r²SCAN run on Ra2AmIrO6 (Fm-3m, #225) finished: μ_0M_s = 0.30 T, spin polarization ratio at the Fermi level = 100 %